First-principles data

Formula; Symmetry; Theory; Calculated electronic band gap [eV]
LaNiO2(OH); Pmc21; r2SCAN+U; 3.66